DFT results

Task: estimate the DFT (PBEsol) result for Al on the Cd site (AlCd) in orthorhombic CdFr2Se2 (Ibam) (1/6 substitution).
Answer: ΔE_sub 0.21 eV

Q: What does r2SCAN meta-GGA give for V substituting for Nb in NbNi9Cu2 (P4/mmm) (1 in 4)?
A: The electronic density of states near the Fermi level (within about 0.4 eV) is 0.935 states/eV per atom, the spin polarisation of the electronic states near the Fermi level is -51.70 %, the net spin magnetization integrated over the cell is 13.16 Bohr magnetons and the largest local spin magnetic moment μ_spin is 0.688 Bohr magnetons.

Q: What does DFT (PBEsol) give for Fe2Mn (P-3m1)?
A: The net magnetization is 1.63 μB/atom.

Task: estimate the HSE06 hybrid DFT result for SrHN (I4mm).
Answer: effective mass of electrons 0.32 m0